Calculated properties

BaCaAgF7 [P2_1/c, monoclinic]; HSE; calculated least direct gap: 2.79 eV
CoMnP4O12 [C2/c, monoclinic]; HSE; calculated least direct gap: 4.82 eV
beta1-K2ThF6; HSE; calculated least direct gap: 8.98 eV; calculated band gap with spin-orbit coupling: 8.80 eV; calculated least direct gap with spin-orbit coupling: 8.90 eV
MgCdSnO4 [Imma]; HSE; calculated least direct gap: 3.26 eV; calculated band gap with spin-orbit coupling: 3.23 eV; calculated least direct gap with spin-orbit coupling: 3.26 eV
Yb3OSF5 [Pm, monoclinic]; HSE; calculated least direct gap: 2.17 eV
Bi2MgMnSe4Br2 [C2/m, monoclinic]; r2SCAN+rVV10; calculated least direct gap: 1.44 eV; calculated band gap with spin-orbit coupling: 0.92 eV
La3YO6 [Ia-3, cubic]; HSE; calculated least direct gap: 4.77 eV; calculated band gap with spin-orbit coupling: 4.51 eV
InNpBr4 [C2/c, monoclinic]; r2SCAN+U; calculated least direct gap: 2.70 eV; calculated band gap with spin-orbit coupling: 2.69 eV
C12H9ClN4OS [P-1, triclinic]; r2SCAN+rVV10; calculated least direct gap: 2.23 eV
Rb2B4O7 [P-1, triclinic]; HSE; calculated least direct gap: 6.42 eV; calculated band gap with spin-orbit coupling: 6.38 eV
LaAcPa2O8 [I-4m2, tetragonal]; HSE; calculated least direct gap: 4.33 eV; calculated band gap with spin-orbit coupling: 4.17 eV; calculated least direct gap with spin-orbit coupling: 4.21 eV
Li2ZnGeO4 [Pmn2_1, orthorhombic]; HSE; calculated least direct gap: 5.04 eV; calculated band gap with spin-orbit coupling: 5.04 eV
K2(SH)(SeH) [Pm, monoclinic]; r²SCAN; calculated least direct gap: 3.54 eV
C21H15F2NO [P2_1, monoclinic]; HSE; calculated least direct gap: 3.93 eV; calculated band gap with spin-orbit coupling: 3.93 eV
Ca2Al(OH)6Br·2H2O [P-1, triclinic]; HSE; calculated least direct gap: 6.04 eV; calculated band gap with spin-orbit coupling: 5.96 eV
RbVH2Cl8 [P-1, triclinic]; HSE; calculated least direct gap: 2.02 eV; calculated band gap with spin-orbit coupling: 1.95 eV
SnSi(PO4)2 [C2/m, monoclinic]; HSE; calculated least direct gap: 5.66 eV; calculated band gap with spin-orbit coupling: 5.50 eV; calculated least direct gap with spin-orbit coupling: 5.60 eV
Cs3FeF6 [Fm-3m, cubic]; HSE; calculated least direct gap: 5.33 eV
NaSi2BO6 [C2/c]; HSE; calculated least direct gap: 7.48 eV; calculated band gap with spin-orbit coupling: 7.10 eV
CaBiFeO5 [P2_1/c, monoclinic]; HSE; calculated least direct gap: 2.27 eV; calculated band gap with spin-orbit coupling: 2.26 eV
C10H16N2O9S3 [P-1, triclinic]; HSE; calculated least direct gap: 5.30 eV; calculated band gap with spin-orbit coupling: 5.27 eV
Ag2HgSiS4 [I-42m, tetragonal]; GW (G0W0@r2SCAN); calculated least direct gap: 1.74 eV; quasiparticle weight at valence top: 0.76; quasiparticle weight at conduction bottom: 0.79; calculated band gap with spin-orbit coupling: 1.58 eV; calculated least direct gap with spin-orbit coupling: 1.71 eV
SrPbSiS4 [P21/m]; HSE; calculated least direct gap: 3.09 eV; calculated band gap with spin-orbit coupling: 2.65 eV; calculated least direct gap with spin-orbit coupling: 2.73 eV
PdF2-type MgF2; HSE; calculated least direct gap: 9.39 eV; calculated band gap with spin-orbit coupling: 9.38 eV; vs expt.: MgF2 (P42/mnm): optical gap 11.8 eV (single crystal, approximate one-photon absorption edge)